orthorhombic MoS5Ti [Pmn21] by DFT (PBEsol) (remark: doubtful: the cell's symmetry or starting geometry may have kept it from a lower structure) → electronic DOS in a window of about ±0.4 eV centered on the Fermi energy 0.466 states/eV per atom
ZrCo6Ge3Si3 [P-6m2], +1.6% uniaxial strain along [1-100] by r2SCAN meta-GGA → electronic DOS in a window of about ±0.4 eV centered on the Fermi energy 0.566 states/eV per atom, E(ε) − E(0) 2.788 meV atom⁻¹, uniaxial stress (tension positive) 4.587 GPa
Ti3O5 [C2/m], +1% biaxial strain in the (100) plane by DFT (PBEsol) → electronic DOS in a window of about ±0.4 eV centered on the Fermi energy 0.383 states/eV per atom, E(ε) − E(0) 2.207 meV atom⁻¹, average in-plane stress (σ_xx + σ_yy)/2 (tensile > 0) 3.627 GPa
rhombohedral CaCuFe4O8 [R3m] by DFT (PBE) → electronic DOS in a window of about ±0.4 eV centered on the Fermi energy 0.609 states/eV per atom, DOS spin polarization near E_F -11.86 %, highest spin moment of any atom 3.523 μ_B
monoclinic CGe5Si5Sn [Pm], +2% axial strain along [100] at fixed cross-section by r2SCAN meta-GGA → electronic DOS in a window of about ±0.4 eV centered on the Fermi energy 0.085 states/eV per atom, E(ε) − E(0) 4.012 meV atom⁻¹, uniaxial stress (tension positive) 3.155 GPa
Ta3WC2 [P-3m1], P-3m1 order with 25% unlike pairs by TPSS → electronic DOS in a window of about ±0.4 eV centered on the Fermi energy 0.307 states/eV per atom
hexagonal HfN3Zr2 [P-6m2] by SCAN → electronic DOS in a window of about ±0.4 eV centered on the Fermi energy 0.236 states/eV per atom
AuGa [P3m1] by DFT (PBE) → electronic DOS in a window of about ±0.4 eV centered on the Fermi energy 0.320 states/eV per atom
delta-molybdenum mononitride [P63mc] by DFT (PBEsol) → electronic DOS in a window of about ±0.4 eV centered on the Fermi energy 0.401 states/eV per atom
trigonal MoSe4Sn [P-3m1], at 3 GPa by DFT-LDA → electronic DOS in a window of about ±0.4 eV centered on the Fermi energy 0.297 states/eV per atom
tetragonal As2Ni4Ti [P42/mnm] by revPBE → electronic DOS in a window of about ±0.4 eV centered on the Fermi energy 0.804 states/eV per atom
tetragonal Al3RhRu5Ti3 [P4mm], uniaxially strained by +4.5% along [100] by DFT-LDA → electronic DOS in a window of about ±0.4 eV centered on the Fermi energy 0.475 states/eV per atom
WMo [Cmmm] by vdW-DF2 → electronic DOS in a window of about ±0.4 eV centered on the Fermi energy 0.630 states/eV per atom
tetragonal Ag2AlLi [P4/mmm], P4/mmm-ordered, unlike-pair fraction 67% by PBEsol+D3(BJ) (remark: doubtful) → electronic DOS in a window of about ±0.4 eV centered on the Fermi energy 0.238 states/eV per atom
orthorhombic diplatinum silicide [Pnma], lattice fixed to that of Co2Si by r2SCAN meta-GGA → electronic DOS in a window of about ±0.4 eV centered on the Fermi energy 0.251 states/eV per atom
orthorhombic Ba3Si8Sr [Cmmm] by rSCAN → electronic DOS in a window of about ±0.4 eV centered on the Fermi energy 0.503 states/eV per atom
hexagonal CeCu2LaSn2 [P-6m2] by DFT (PBEsol) (remark: doubtful) → electronic DOS in a window of about ±0.4 eV centered on the Fermi energy 1.310 states/eV per atom, DOS spin polarization near E_F 45.10 %
hexagonal BN2Sb [P-6m2], lattice fixed to that of AlBN2 by rev-vdW-DF2 → electronic DOS in a window of about ±0.4 eV centered on the Fermi energy 0.206 states/eV per atom
orthorhombic HfNbO8Ti2 [Pmmm] by DFT (PBEsol) → electronic DOS in a window of about ±0.4 eV centered on the Fermi energy 0.459 states/eV per atom
monoclinic NbSi4Zr [P2/c] by AM05 → electronic DOS in a window of about ±0.4 eV centered on the Fermi energy 0.274 states/eV per atom
orthorhombic Al12NbTaTi2 [Pmmm], uniaxially strained by +2% along [100] by r2SCAN meta-GGA → electronic DOS in a window of about ±0.4 eV centered on the Fermi energy 0.295 states/eV per atom, E(ε) − E(0) 3.870 meV atom⁻¹, uniaxial stress (tension positive) 3.923 GPa
hexagonal Os2Zr [P63/mmc], (0001) plane strained biaxially by +2.4% by WC → electronic DOS in a window of about ±0.4 eV centered on the Fermi energy 0.959 states/eV per atom
trigonal Mo4N6RuZr [P3m1], uniaxially strained by -1% along [1-100] by DFT (PBE) → electronic DOS in a window of about ±0.4 eV centered on the Fermi energy 0.548 states/eV per atom, E(ε) − E(0) 1.185 meV atom⁻¹, uniaxial stress (tension positive) -3.513 GPa
trigonal Bi3OTe2 [P-3m1] by PBE+D3(BJ) → electronic DOS in a window of about ±0.4 eV centered on the Fermi energy 0.326 states/eV per atom
orthorhombic CN2Nb3 [Immm] by r2SCAN meta-GGA → electronic DOS in a window of about ±0.4 eV centered on the Fermi energy 0.421 states/eV per atom
Pt4Se7Te [Cm] by rev-vdW-DF2 → electronic DOS in a window of about ±0.4 eV centered on the Fermi energy 0.315 states/eV per atom
trigonal N8Nb4Ta3Zr [P3m1], +1% equibiaxial strain in (0001), other strain components zero by r2SCAN meta-GGA → electronic DOS in a window of about ±0.4 eV centered on the Fermi energy 0.227 states/eV per atom, E(ε) − E(0) 5.248 meV atom⁻¹, average in-plane stress (σ_xx + σ_yy)/2 (tensile > 0) 7.950 GPa
cubic CdMgO8Ti4 [F-43m], lattice fixed to that of MgNiTi4O8 by DFT (PBEsol) → electronic DOS in a window of about ±0.4 eV centered on the Fermi energy 0.508 states/eV per atom, DOS spin polarization near E_F -1.47 %, highest spin moment of any atom 0.257 μ_B
orthorhombic CoFe2MnPt8 [Pmm2] by DFT (PBE) → electronic DOS in a window of about ±0.4 eV centered on the Fermi energy 0.842 states/eV per atom, DOS spin polarization near E_F -19.72 %, highest spin moment of any atom 3.701 μ_B
orthorhombic IrNiSi2Ti2 [Pmn21], (100) plane strained biaxially by +1.5% by DFT-LDA → electronic DOS in a window of about ±0.4 eV centered on the Fermi energy 0.664 states/eV per atom
CdZnPBr [Cm], on the lattice of FeZnPBr by DFT (PBE) → electronic DOS in a window of about ±0.4 eV centered on the Fermi energy 0.151 states/eV per atom
hexagonal Cr2Ti [P63/mmc], lattice fixed to that of HfCr2 by SCAN → electronic DOS in a window of about ±0.4 eV centered on the Fermi energy 0.830 states/eV per atom